CrPt<sub>6</sub>Au (space group P4/mmm), Ga on the Au site (Ga<sub>Au</sub>), 1 out of 4 | OFR2 (remark: doubtful: it includes the strain energy of another functional's geometry) | substitution energy -1.7 eV
Ga4PAsSb2 (space group I-4), N substituting for P, 1 in 4 | HSE06 (remark: doubtful: it includes the strain energy of another functional's geometry) | substitution energy 1.6 eV
Sc<sub>5</sub>Si<sub>6</sub> (space group P2/m), Zr on the Sc site (Zr<sub>Sc</sub>) (site 2 of 3), 1 out of 20 | HSE06 (remark: doubtful: it includes the strain energy of another functional's geometry) | substitution energy -0.3 eV
C38-type MnAlGe, Ru on the Mn site (Ru<sub>Mn</sub>), 1 out of 8 | r²SCAN+rVV10 (remark: doubtful: it includes the strain energy of another functional's geometry) | substitution energy -0.2 eV
CrPd<sub>9</sub>Au<sub>2</sub> (space group P4/mmm), In on the Au site (In<sub>Au</sub>), 1 out of 4 | MS-B86bl (remark: not the ground state; doubtful: it includes the strain energy of another functional's geometry) | substitution energy -1.5 eV
LaMn<sub>4</sub>Al<sub>8</sub> (space group C2/m), Pb on the Al site (Pb<sub>Al</sub>) (10-fold site), 1 out of 16 | r²SCAN (remark: not the ground state) | substitution energy 1.5 eV
FeRh<sub>2</sub>Pt<sub>9</sub> (space group P4/mmm), Mn on the Fe site (Mn<sub>Fe</sub>), 1 out of 4 | PBEsol | substitution energy -0.4 eV
HfZrCTe (space group P-3m1), W substituting for Hf, 1 in 8 | PBEsol | substitution energy 2.6 eV
Sb<sub>4</sub>Te<sub>3</sub> (space group R-3m), S on the Te site (S<sub>Te</sub>) (3-fold site), 1 out of 12 | MS-PBEl | substitution energy 0.2 eV
Ti<sub>2</sub>AlC MAX phase (space group P6<sub>3</sub>/mmc), Sb on the Ti site (Sb<sub>Ti</sub>), 1 out of 16 | PBEsol | substitution energy 4.2 eV
La<sub>8</sub>PtGe<sub>5</sub> (space group I-4), Al on the Ge site (Al<sub>Ge</sub>) (site 2 of 2), 1 out of 10 | r²SCAN | substitution energy 1.9 eV
Cs4Cu2SbBi (space group Amm2), Mg substituting for Cu, 1 in 8 | r²SCAN+rVV10 (remark: doubtful) | substitution energy 0.2 eV
Sc<sub>4</sub>Ru<sub>2</sub>ZnGa (space group R-3m), Al on the Zn site (Al<sub>Zn</sub>), 1 out of 4 | PBEsol | substitution energy -0.2 eV
Ge<sub>5</sub>Si<sub>11</sub> (space group Cm), P on the Si site (P<sub>Si</sub>) (site 11 of 11), 1 out of 22 | PBEsol | substitution energy 0.2 eV
CaMgCu (space group Pbcm), Al on the Mg site (Al<sub>Mg</sub>), 1 out of 8 | HSE06 (remark: doubtful: it includes the strain energy of another functional's geometry) | substitution energy -0.4 eV
Cr3Al (space group Pm-3n), Pb substituting for Al, 1 in 8 | SevenNet-0 (machine-learned potential) | substitution energy 2.8 eV